First-principles data

According to r2SCAN meta-GGA, diffusion of the Li(Be)-V(Be) complex in wurtzite beryllia (space group P6_3mc, hexagonal) (path: the lowest for long-range travel within one plane, charge -3) (remark: the pair may not be bound; a rival form or path lies close; not checked against measurements) has a migration barrier at a hydrostatic volume change of -1.5% of 1.686 eV, a migration barrier at a hydrostatic volume change of +1.5% of 1.707 eV, a migration barrier at -2% biaxial strain in the (001) plane of 1.695 eV, a migration barrier at +2% biaxial strain in the (001) plane of 1.675 eV, a migration barrier at -1% strain under uniaxial stress along [100] in the most favourable orientation of 1.639 eV and a migration barrier at +1% strain under uniaxial stress along [100] in the most favourable orientation of 1.642 eV.